a-AlF3, ligand transfer F* + Al(CH3)3 → CH3* + AlF(CH3)2, which hands CH3 to a top Al atom (originally bonded to 5 F), 1.39 nm² surface cell / r2SCAN+rVV10 (remark: not checked against measurements; one site of one small amorphous model) / energy of the most stable bound state found, relative to the separated reactants -2.58 eV / E(separated products) − E(most strongly bound state found) 2.36 eV
InGaZnO4 (P2/m), Hf on In's site next to interstitial O, with its cations ordered, on the In site with 6 O neighbours at a mean 2.19 Å, net spin 0 μB at charge +1 and 1 μB at charge 0, in a metastable form at charge +1 / DD-r2SCAN (remark: a lower electronic state was found; one charge is never the lowest (negative U); such values missed their lab check) / E_opt (vertical), electron photoionization to the conduction band from charge 0 3.95 eV / vertical luminescence energy for valence-band hole capture, initial defect charge 0 0.13 eV
aqueous species In(C6H5N3)2(H2O)4³⁺, octahedral, singlet, ligand bound by 2 ring N, protonated at ring N ×2; ligand, in any protonation state: benzotriazole / ωB97M-V/SMD//B3LYP-D4 with 12 explicit outer waters / Σq_IAO(outer H2O) 0.79 e
a Mo vacancy near the interface of amorphous SiO2 on monolayer MoS2, 3.1 Å into the monolayer MoS2 from interface 1, at a site bonded to 6 S, Fermi level at the VBM of monolayer MoS2, against bcc Mo / r2SCAN+rVV10 (remark: one site in one model; not checked against measurements) / formation energy (q = +1) 7.64 eV
amorphous indium gallium zinc oxide with an atomic ratio of In:Ga:Zn = 3:1:1, In atom (bonded to 5 O; to 6 O without the defect; 2.17 Å from the defect) at an O vacancy (charge +2; the missing O was bonded to 2 In and 2 Zn; nearest metals In at 2.0 Å, In at 2.2 Å, Zn at 2.6 Å, Zn at 2.9 Å and Zn at 3.1 Å) / HSE06 on r2SCAN geometries (remark: such values missed their lab check, which had only other elements; a learned potential made the glass; includes a lasting rearrangement of the glass) / ¹¹⁵In quadrupolar coupling constant C_Q 114 MHz
single Pd-for-Ti substitution 2.8 Å deep in the Si/Ti-terminated C54-TiSi2(131) slab, shortest axis a, longest axis c / rev-vdW-DF2 / height of the palladium atom over the uppermost atoms of the pristine surface -3.00 Å / Δr(Pd) relative to the lattice site 0.19 Å / nearest-neighbor Pd–Si distance 2.52 Å / net charge on palladium (Bader partitioning) -0.67 e / maximal displacement magnitude among host atoms 0.38 Å
ordered Hf0.5Zr0.5O2 (Pc, no. 7), Ga-on-Hf substitution paired with a Ti-on-Hf substitution, polar orthorhombic phase, Hf and Zr in alternate (001) planes, charge 0, spin 1/2, about C1 symmetry, nucleus: O with 1 Hf at 2.10 Å, 1 O at 2.17 Å, 1 Ti at 2.17 Å and 1 Zr at 2.22 Å, 2.17 Å from the atom with the most spin / hybrid DFT (HSE06) (remark: a lower, rearranged state exists) / local p-channel spin population (PAW-sphere projection) 0.401 electrons
O vacancy with added F near the interface of monoclinic HfO2(001) on amorphous SiO2, at a depth of 2.0 Å in amorphous SiO2 from interface 1 / TASK (remark: one site in one model; shallow levels aren't counted) / stable charge state with the Fermi level at the VBM of monoclinic HfO2 1 e / equilibrium charge state q for EF at the monoclinic HfO2 CBM -1 e
the reaction IrCl(CO)3* → IrCl(CO)2* + CO* on Ir(111) precovered with 7.8 Si per nm², 1.03 nm² cell / harmonic transition-state theory on rev-vdW-DF2 (remark: this method missed its lab check on clean surfaces' barriers; the barrier may be far too high, as the path may not begin at the reactant's lowest pose; only an estimate, as no saddle converged; may be too fast, as any rise to the separated fragments isn't counted) / common logarithm of the reaction probability per molecule striking the surface from the gas at 300 °C 0.0
LiF(100), ligand transfer F* + SiHCl3 → Cl* + SiHFCl2, which hands Cl to a top Li atom (originally bonded to 5 F), 1.18 nm² surface cell / ωB97M-V//r2SCAN+rVV10 (remark: r2SCAN+rVV10 missed its lab check on barriers; the saddle may be that of another motion) / ΔE‡ relative to the adsorbed state 0.82 eV / saddle-point energy relative to the separated reactants 0.45 eV / activation energy of the reverse reaction, measured from the adsorbed products 1.11 eV / effective activation energy Ea,eff (largest uphill climb from any state to a later one, desorption included) 0.82 eV
bare Mo(110), band of the rock of NH2 bonded to two Mo (mixed with the twist of NH2 bonded to two Mo; 2 modes per cell) at the reacting site after the step N2H4 → NH2* + NH2* (N2H4 dissociates at its N-N bond), 1.1 nm² cell / r2SCAN+rVV10 (remark: such values missed their lab check in r2SCAN+rVV10; the product may have lower forms) / intensity-weighted average harmonic wavenumber 620 cm⁻¹ / vibrational wavenumber in the harmonic approximation with hydrogen exchanged for deuterium 459 cm⁻¹
amorphous Al2O3/amorphous InGaZnO4 heterostructure, O atom (bonded to 1 H at 0.97 Å, 1 Ga at 1.85 Å and 1 Zn at 1.94 Å; bonded to the added H; 1.5 Å into the amorphous InGaZnO4 from the interface) at Sn on Ga's site with added H (charge +2; 2.0 Å into the amorphous InGaZnO4 from the interface) in a stack / HSE06 ΔSCF (remark: atoms' shifts narrowly missed their lab check; one small model of the interface; includes a wider rearrangement of the stack) / O 1s BE shift vs. the same atom without the defect 2.61 eV
hexagonal gallium nitride, Li-on-Ga substitution paired with an O-on-N substitution, charge 0, spin 1/2, about Cs symmetry, nucleus: N with 3 Ga at 1.94 Å, with the most spin / hybrid DFT (HSE06) / ¹⁴N isotropic hyperfine coupling constant 28.7 MHz / ¹⁴N anisotropic hyperfine constant b (A∥ = a + 2b) 36.3 MHz / ¹⁴N quadrupole coupling constant e²qQ/h 4.39 MHz / ηQ 0.02 / spin density integrated over the atom's Voronoi cell 0.785 electrons / s-orbital spin population in the atom's PAW sphere 0.020 electrons
an In vacancy near the interface of Al2O3 on As-terminated In0.5Ga0.5As(001), 5.4 Å into the In0.5Ga0.5As from interface 2, the lower As-terminated (001) face of In0.5Ga0.5As against Al2O3, at a site bonded to 4 As, Fermi level at the VBM of In0.5Ga0.5As, against tetragonal In / DFT (r2SCAN) (remark: one site in one model; not checked against measurements) / formation energy (q = 0) 2.89 eV / formation energy (q = -1) 2.82 eV / formation energy (q = -2) 3.59 eV / formation energy (q = -3) 4.13 eV
transition state of the gas-phase ligand metathesis of BCl2CH2CH3 with Zn(C2H5)2 yielding BCl(CH2CH3)2 and Zn(C2H5)Cl, singlet pathway / ωB97X-D3(BJ) / absolute value of the imaginary frequency 260 cm⁻¹ / length of the additional Cl-Zn bond between the two reactants 2.77 Å / Mayer bond order (MBO) of the additional Cl–Zn bond linking the reactants 0.15 / sum of Hirshfeld charges on the atoms of the first reactant -0.03 e
TaN (tantalum nitride) (P-62m, no. 189), C in an interstitial position, another low site, C takes a site of N and pushes that atom out, C next to 5 Ta, host N displaced off the lattice sites, 0.02 Å from the nearest ideal N site, displaced host atom 3.9 Å away / DFT (r2SCAN) (remark: rough, from a coarse k-mesh) / trace of the relaxation volume tensor 7.6 Å³
Sn adatom on Cu(100) / transition-state theory on PBEsol with r2SCAN+rVV10's prefactor (remark: the same calculation in r2SCAN+rVV10 missed its lab check on barriers) / jump rate per path along the easiest diffusion direction at 25 °C 10000 s⁻¹ / jump rate per path along the easiest diffusion direction at 100 °C 490000 s⁻¹ / jump rate per path along the easiest diffusion direction at 250 °C 4.1e+07 s⁻¹ / jump rate per path along the easiest diffusion direction at 400 °C 4.7e+08 s⁻¹
CaO (calcium oxide) (Fm-3m, no. 225), stretched along [100], otherwise unconstrained / DFT (r2SCAN) (remark: past the first instability in r2SCAN) / lowest phonon frequency at 10% tensile strain (small-supercell wavevectors, translational modes excluded, negative if imaginary) -2.51 THz / lowest phonon frequency at 15% tensile strain (small-supercell wavevectors, translational modes excluded, negative if imaginary) -4.36 THz
the reaction CHCHC* → CHC* + CH* on Ru/Si-terminated CsCl-type RuSi(110) precovered with 14.4 Si per nm², 0.97 nm² cell / harmonic transition-state theory on RPBE//rev-vdW-DF2 (remark: the barrier may be far too high, as the path may not begin at the reactant's lowest pose; the surface itself rearranges) / log10 of the forward rate constant in s⁻¹ at 200 °C -8.5 / log10 of the forward rate constant in s⁻¹ at 300 °C -4.7 / log10 of the forward rate constant in s⁻¹ at 400 °C -2.0
a 2-atom Al cluster on Si(111), with one H on each top Si atom, lowest form found, unreacted with the surface / rev-vdW-DF2 (remark: the same calculation in r2SCAN+rVV10 missed its lab check; the intact adatom is only metastable; rests on an intact structure that is metastable against reacting with the surface) / energy gain per atom on clustering of isolated adatoms (positive if clustering is favourable) 0.42 eV / single-atom removal energy, referenced to an isolated adatom on the surface 0.83 eV
polar Pca2_1 Hf0.5Zr0.5O2(001) slab between the Ta faces of two TaN(111) electrodes shorted together, 8 cation planes thick, ordered alloy, rock-salt TaN strained to fit the film, abrupt single-domain model, polarization counted from cubic fluorite, with 1 O added for each outermost cation at its top interface, polarized away from the top interface / RPBE on r2SCAN+rVV10 geometries (remark: the same calculation in HSE06 missed its lab check) / n-type SBH (polarization away from the interface) 0.74 eV / EC − EF at the interface that the polarisation points towards 1.62 eV / depth of the valence-band maximum below the electrode Fermi level (P away from the interface) 3.44 eV / φBp at the interface where P points from the film into the electrode 2.56 eV
aqueous-phase scission of the hafnium–oxygen bond in Hf(OH)3-OHf(OH)3 (a molecular model for HfO2) by HF, 2 additional explicit water molecules, 1 M etchant, pathway in which the metal first binds the incoming group / PBE0-D3(BJ)/SMD//B3LYP-D4 (remark: this method missed its lab check; the change with temperature is unreliable; the metal has fewer neighbors than in many solids, so may react far more easily than its film; the metal may hold too few waters; ωB97M-V's barriers on metals are below measured ones; forms with a further bridge, which can be much lower, were left out) / lg(k/s⁻¹) per bond from Eyring theory at 80 °C and c(etchant) = 1 mol/L 6.3
chlorinated α-Al2O3(0001), with 5.1 terminal Cl and 5.1 bridging OH per nm², C atom (in C4H13N2Si; bonded to 3 H and N; C-N 1.45 Å; one of 2 alike) of the adsorbed product of the step O-H* + SiH(NMe2)3 → O-SiH(NMe2)2* + HNMe2, coverage 0.73 per nm² / r2SCAN ΔSCF on r2SCAN+rVV10 geometries (remark: its lab check passed, but had no case like this; the product may have lower forms) / C 1s BE (vs. E_vac of the adsorbate-free surface, one-point calibration to experiment) 292.09 eV
diffusion of the interstitial H along the coincidence interface of NiAl(110) with Ru(0001), matched at 8:15 surface cells, rotated by 30°, Ru strained by -0.2% and -2.2% / DFT (PBEsol) (remark: the same calculation in r2SCAN missed its lab check; an idealized interface) / segregation energy referenced to the identical defect in bulk NiAl (negative values favor segregation) -0.62 eV